Computed values

With r²SCAN, we obtain for the (001) surface of W3B (Cmcm) (ending in WB over W and, on the other side, ending in W over W) a mean E<sub>surf</sub> of 3.63 J/m2 and a mean direction-averaged surface stress (tensile positive) of 1.7 N/m. With r²SCAN, we obtain for the (101) surface of Hf3Si (I4/mmm) (ending in Hf over Hf and Hf) a WF of 3.4 eV.